First-principles data

O segregated at the Σ7 (321)[-111] symmetric tilt grain boundary in fcc Ir (solute on the most highly compressed Ir site, 0.83 nm² of boundary per solute atom) was studied in r2SCAN (remark: this method missed its lab check; the solute relaxes over 1 Å off that site), where its impurity segregation energy with respect to the substitutional position in bulk Ir (negative = attractive) equals -0.09 eV.